Calculated properties

LDA predicts that Re1 Ru9 (space group #187) (-1% biaxial strain in the (0001) plane) has an average DOS within approximately ±0.2 eV of the Fermi level of 0.770 states/eV per atom, a strain-induced change in total energy of 7.433 meV atom⁻¹ and an average in-plane stress (tensile positive) of -8.261 GPa.
PW91 gives Pt1 W3 (space group #65) (at 4.5 GPa) an average DOS within approximately ±0.2 eV of the Fermi level of 0.546 states/eV per atom and a Fermi-surface average of v_F of 5.698 10⁵ m/s.